Computed values

* Cs2SiF6 [Fm-3m], (110) surface, 12.5 Å film: optB88-vdW electron affinity χ 1.75 eV
* Co2Ni2Cu, (001) surface slab, thickness ≈ 12 Å, indices referred to the ordered cell, Pt substituted for the outermost Co: DFT-PBE work function Φ 5.38 eV
* SnSi2(100) surface [I-4m2], film thickness: 4.1 Å, termination: H: DFT-PBE distance between the slab's top and bottom atomic planes, not counting H 2.332 Å, minimum pair distance r_min (H atoms omitted) 2.351 Å
* In2GaAs3(100) surface [I-4m2], 4.2 Å thick layer: DFT (LDA) (remark: doubtful: it includes the strain energy of another functional's geometry) γ_surf 0.57 J m⁻²
* AuAg [R-3m]: DFT-PBEsol E_form -0.05 eV atom⁻¹; vs measured: Ag0.5Au0.5 (alloy, Fm-3m): formation enthalpy = -0.95 kcal/mol, or -0.0412 eV/atom (solid solution)
* SiGe [R-3m], neutral Ge vacancy, 52-atom cell, Ge-rich: DFT-PBE (remark: doubtful) formation energy E_f 3.20 eV
* YAlO3(11-20) surface [R-3c], 5.3 Å thick layer: DFT-PBE electron affinity χ 2.31 eV
* MnP-type NiGe: DFT-r2SCAN electronic DOS in a window of about ±0.2 eV centered on the Fermi energy 0.304 states/eV per atom
* In3Al3P3SbAs2 [P31m]: PET-OMat-S (machine-learned potential) E_form -0.28 eV atom⁻¹
* Li2IrGa [F-43m], Zn substituting for Ga, 1 in 8: DFT-r2SCAN substitution energy 0.90 eV
* CuAu-I-type PtMn(110) surface, 10.1 Å thick layer: DFT (LDA) (remark: not the ground state) work function Φ 5.06 eV
* Ac2ZnPb [Fm-3m], Sr(Ac) center, 1 out of 16: DFT-PBEsol electronic DOS in a window of about ±0.4 eV centered on the Fermi energy 0.879 states/eV per atom
* Ba2AlTaO6 [P4/mmm], Pb substituting for Al, 1 in 4: DFT-PBE calculated maximum bandgap in the neighbourhood of the Fermi energy 0.433 eV, calculated HOMO-LUMO gap 0.000 eV
* TaMoCN [P3m1]: DFT-r2SCAN atomic volume 10.7 Å3/atom
* CrB4(010) surface [Pnnm], 10.9 Å thick layer: DFT (LDA) work function Φ 6.15 eV
* Y2TaNbO8 [C2], neutral Nb(Y) center (site 1 of 2), pure-element reservoirs, 24-atom supercell: DFT-PBEsol formation energy E_f 5.44 eV